Simulation summary

clean tungsten (110) surface, ordered monolayer of the carboxylic acid C7H6O2 (R-COOH → RCOO* + ½ H2, R = phenyl); r2SCAN+rVV10 on rev-vdW-DF2 geometries (remark: not checked against measurements; a small difference, which magnifies errors); ΔE_rxn per additional molecule for a coverage change from 4.04 to 4.72 nm⁻² (exothermic if negative): -3.0 eV
bromine-passivated (2×1) reconstruction of the silicon (001) surface, outside the reaction site, reaction GeH4(g) → GeH3* + H* (dissociative adsorption) at the two atoms of one dimer (bare Si and bare Si), 2.36 nm² cell; HSE06-D3(BJ)//r2SCAN+rVV10 with a CCSD(T) cluster correction (remark: not checked against measurements); reactant adsorption energy (negative if bound): -0.58 eV; reaction energy ΔE, separated reactants → product: -2.52 eV
amorphous indium gallium zinc oxide with an atomic ratio of In:Ga:Zn = 1:3:2, Ga atom (bonded to 4 O; 3.93 Å from the defect) at an O vacancy (charge 0; the missing O was bonded to 1 In, 1 Ga and 1 Zn; nearest metals Zn at 1.7 Å, In at 2.0 Å, Ga at 2.6 Å, Zn at 3.2 Å and Ga at 3.6 Å); DFT (r2SCAN) (remark: not checked against measurements; a learned potential made the glass; with the core hole its sign may differ); ΔEB(Ga 1s, initial state) with respect to the pristine-film Ga average: -0.25 eV; change in the atom's initial-state Ga 1s binding energy on introducing the defect: 0.09 eV
wurtzite Al₀.₇₅Sc₀.₂₅N with 8.33% Ca and 8.33% Hf on the cation sublattice, stress-free, one quasi-random Al28Sc12Hf4Ca4N48 cell, single domain; hybrid DFT (HSE06) (remark: the same calculation in r2SCAN+rVV10 missed its lab check); piezo coefficient d33: 28.3 pm/V; piezo coefficient d31: -10.4 pm/V; piezo coefficient d15: -2.7 pm/V; d33,f with in-plane substrate clamping, along c: 14.04 pm/V
thermal ALD of IrSi on Si-terminated IrSi(011) (axes b < a < c) from IrCl(CO)3, then SiHCl3, then H2, doses: 10 Pa for 2 s then 100 Pa for 10 s then 100 Pa for 10 s, with 5 s purges; a mean-field microkinetic model on RPBE//rev-vdW-DF2 (worse than guessing on published processes) (remark: this model missed its lab check; growth from the precursor alone may be false; the model has no sink for the precursor's carbon, so any that stays limits growth; some by-products' volatility is assumed; no growth of IrSi; that may be false, as this functional puts deposition too far uphill; not yet steady); net growth per cycle (GPC) of Ir at 100 °C: 0.00 atoms/nm²; net growth per cycle (GPC) of Si at 100 °C: 0.00 atoms/nm²
product complex of the gas-phase protolysis Ru(EtCp)2 + HI → Ru(EtCp)I + EtCpH, singlet; EtCpH: 1-ethylcyclopentadiene; PBE0-D3(BJ)//ωB97X-D3(BJ) (remark: not checked against measurements); enthalpy minus the summed enthalpies of the isolated reactants, all at 298 K: -4.7 kJ/mol
clean (101̄0) surface of GaN, Cl atom (in ClMoO2; bonded to Mo, and to Ga of the surface) of the adsorbed product of the step MoO2Cl2 → MoO2Cl* + Cl*, coverage 1.01 per nm²; r2SCAN ΔSCF on r2SCAN+rVV10 geometries (remark: not checked against measurements; the product may have lower forms); chemical shift ΔEb of the chlorine 2p3/2 binding energy relative to chlorine bonded to molybdenum in MoO₂Cl₂ vapour: -2.53 eV; initial-state contribution to the Cl 2p3/2 core-level shift relative to Cl bonded to Mo in gas-phase MoO₂Cl₂: -0.83 eV; final-state effect on the Cl 2p3/2 core-electron binding energy shift from Cl bonded to Mo in gaseous MoO₂Cl₂: -1.70 eV
amorphous InGaZnO4 of low density (5.53 g/cm³), O atom (bonded to 2 In and 2 Zn; 2.23 Å from the defect) at an O vacancy (charge +2; the missing O was bonded to 2 In and 2 Zn; nearest metals In at 2.0 Å, Zn at 2.5 Å, In at 2.6 Å, Zn at 3.1 Å and Zn at 3.3 Å); DFT (r2SCAN) (remark: not checked against measurements; a learned potential made the glass; includes a lasting rearrangement of the glass; without the cell's charged background, about 0.2 eV higher per unit of positive charge; with the core hole its sign may differ); ΔEB(O 1s, initial state) with respect to the pristine-film O average: 0.08 eV; change in the atom's initial-state O 1s binding energy on introducing the defect: 0.17 eV